Calculated properties

| Formula | Case | Functional | Remark | ν̃_harm [cm^-1] |
|---|---|---|---|---|
| α-cristobalite SiO2(101) with 4.9 single silanols per nm² | band of the O-H stretch of OH bonded to Si (one mode per cell) at the reacting site before the step O-SiMe3* + Sn(NMe2)4 → O-Sn(NMe2)3* + SiMe3(NMe2) (earlier: SiMe3(NMe2) binds at O-H and loses NMe2 as HNMe2), 1.6 nm² cell | DFT (PBEsol) | such values missed their lab check in r2SCAN+rVV10 | 3652 |